Q: What does DFT (r2SCAN) give for Ba$_{2}$SrF$_{8}$ [No. 12]?
A: The mean atomic volume is 16 Å^3/atom.

Task: estimate the r2SCAN+rVV10 result for Rb$_{4}$CaBr$_{6}$ [No. 167].
Answer: mean atomic volume 37 Å^3/atom

Q: What does r2SCAN+rVV10 give for Cs$_{4}$La$_{3}$PaS$_{8}$ [No. 166]?
A: The mean atomic volume is 31 Å^3/atom.

Q: What does DFT (r2SCAN) give for Sr$_{3}$La [No. 187]?
A: The mean atomic volume is 51 Å^3/atom.

Task: estimate the r2SCAN+rVV10 result for PdCr$_{2}$Ta$_{4}$Se$_{12}$ [No. 12].
Answer: mean atomic volume 22 Å^3/atom

Task: estimate the DFT (r2SCAN) result for Ti$_{5}$Mn$_{4}$In [No. 123].
Answer: mean atomic volume 15 Å^3/atom

Task: estimate the DFT (r2SCAN) result for Al$_{2}$TeS$_{4}$ [No. 87].
Answer: mean atomic volume 24 Å^3/atom

Q: What does DFT (r2SCAN) give for La$_{3}$CuGa$_{3}$Ge$_{2}$ [No. 189]?
A: The mean atomic volume is 23 Å^3/atom.

Q: What does r2SCAN+rVV10 give for Ba5CaTe6 [C2/m]?
A: The mean atomic volume is 41 Å^3/atom.

Q: What does DFT (r2SCAN) give for Ti2Mo4Ga3C3 [C2/c]?
A: The mean atomic volume is 13 Å^3/atom.

Q: What does DFT (r2SCAN) give for Mg3Zr4 [I4/mmm]?
A: The mean atomic volume is 23 Å^3/atom.

Q: What does r2SCAN+rVV10 give for RaAsS$_{3}$ [No. 14]?
A: The mean atomic volume is 28 Å^3/atom.